Computed values

PET-OMat-S (machine-learned potential) gives a neutral Ga vacancy (next to 1 As, 1 Ga and 2 P) in monoclinic Ga2PAs (P21/m) (relative to the pure elements, supercell of 32 atoms) a defect formation enthalpy ΔH_f of 2.17 eV.
GGA-PBEsol gives neutral Sc on the Y site (6-fold site) in orthorhombic ScY3O6 (Cmc21) (relative to the pure elements, supercell of 40 atoms) a defect formation enthalpy ΔH_f of 0.31 eV.
GGA-PBEsol gives a neutral Al vacancy (site 3 of 3) in monoclinic Al3Ga3ScN7 (Cm) (relative to the pure elements, supercell of 42 atoms) (remark: doubtful) a defect formation enthalpy ΔH_f of 9.38 eV.
r²SCAN+D3(BJ) predicts that a neutral O interstitial in CsTiO6I (P312) (27-atom cell, from the pure elements) has a defect formation enthalpy ΔH_f of 0.88 eV.